Calculated properties

formula  symmetry  system  theory  remark  result  experimental value
CaF5Sn  P-1, no. 2  -  r²SCAN+rVV10  -  density 4.41 g/cm³; energy above competing phases 46 meV/atom; cohesive energy 4.76 eV/atom  -
P3N5  Imm2  -  hybrid DFT (HSE06)  -  calculated least direct gap 2.91 eV; density 3.11 g/cm³; energy above competing phases 278 meV/atom  density 3.65 g/cm³ (γ)
Br2Li5N  P4/mmm, no. 123  -  r²SCAN+rVV10  -  volume 20 Å³/atom  -
As2PdRuSr  I-4m2, no. 119  -  DFT (r2SCAN)  -  volume 20 Å³/atom  -
CoP2  P21/c, no. 14  -  DFT (r2SCAN)  -  static dielectric constant 30  -
Sr2Mg7As6  P-3m1  -  hybrid DFT (HSE06)  -  calculated least direct gap 2.04 eV  -
Al3Li  I4/mmm, no. 139  -  r²SCAN, from the optical spectrum  -  plasma energy of the free electrons 7.91 eV  -
SrAlGeH  P3m1  -  r²SCAN+rVV10  -  net magnetic moment 0.0 μB/atom  -
HI2Lu  R3m, no. 160  temperature: 300, carriers: holes, doping: 19  r²SCAN's bands with HSE06's correction to the gap (with spin-orbit coupling)  -  calculated band gap with spin-orbit coupling 3.57 eV  -
BeRuSi  I4mm, no. 107  -  DFT (r2SCAN)  -  net magnetic moment 0.0 μB/atom  -
CuS2  R-3m, no. 166  -  DFT (r2SCAN)  -  net magnetic moment 0.0 μB/atom  -
ISSm  Pmmn, no. 59  -  r²SCAN+rVV10  4f levels left out  calculated band gap 2.9 eV  -